First-principles data

HSE06 on r2SCAN geometries gives an O atom (bonded to 1 In, 2 Ga and 1 Zn at 1.93 to 2.28 Å) in amorphous phase of InGaZnO4 (3 K/ps quench) (undefected host, quenched structure no. 3) (remark: such values missed their lab check; a learned potential made the glass) a quadrupole coupling C_Q of ¹⁷O of 3.63 MHz.